Simulation summary

At the r2SCAN+D3(BJ) level, monoclinic ordered Al₂S₂Te₀.₅Se₀.₅ in No. 8 shows a directionally averaged hole effective mass (harmonic mean) of 0.398 mₑ, a maximum zone-centre vibrational frequency of the computational cell of 492.4 1/cm and an Al₂S₂Se–Al₂S₂Te mixing energy (C2/m endmembers as reference) of 4.677 meV per atom.
According to DFT-r2SCAN, tetragonal NiPt₄Co in No. 123 (+2.25% uniaxial strain along [100], other dimensions held) has a magnetization M of 0.7 Bohr magnetons per atom.
At the DFT-PBEsol level, tetragonal ZnCuSr₂O₄ in No. 123 (+2% biaxial strain in the (001) plane) shows an average volume per atom of 16 Å³ per atom.
According to DFT-PBEsol, trigonal Al₂Ga₂N₃As in No. 156 (+1% biaxial strain in the (0001) plane) has a lowest zone-center optical phonon frequency (negative if imaginary) of 51.61 1/cm.